Task: estimate the revPBE result for TbPO4 (space group I41/amd).
Answer: elastic constant C33 334 GPa, elastic constant C44 63.2 GPa and elastic constant C66 17.1 GPa

Q: What does revPBE give for AlB2-type scandium diboride?
A: The elastic constant C33 is 362 GPa, the elastic constant C44 is 176 GPa and the elastic constant C66 is 218 GPa.

Q: What does rVV10 give for BFeO4Pb (space group Pnma)?
A: The elastic constant C33 is 145 GPa, the elastic constant C44 is 61.8 GPa and the elastic constant C66 is 29.6 GPa.

Q: What does r2SCAN0 give for B1 chromium(III) nitride?
A: The elastic constant C33 is 661 GPa, the elastic constant C44 is 196 GPa and the elastic constant C66 is 196 GPa.

Q: What does HSE06+D3 give for orthorhombic perovskite sodium trifluoromanganate?
A: The elastic constant C33 is 97.8 GPa, the elastic constant C44 is 23.0 GPa and the elastic constant C66 is 28.3 GPa.

Task: estimate the revTPSS result for calcium subnitride (Ca2N) (space group R-3m).
Answer: elastic constant C33 54.6 GPa, elastic constant C44 3.7 GPa and elastic constant C66 37.9 GPa

Q: What does r²SCAN give for rhombohedral Bi2Se3 (space group R-3m)?
A: The elastic constant C33 is 18.4 GPa, the elastic constant C44 is 8.6 GPa and the elastic constant C66 is 27.7 GPa.

Task: estimate the B3LYP result for calcium metagermanate perovskite (space group Pnma).
Answer: elastic constant C33 329 GPa, elastic constant C44 125 GPa and elastic constant C66 143 GPa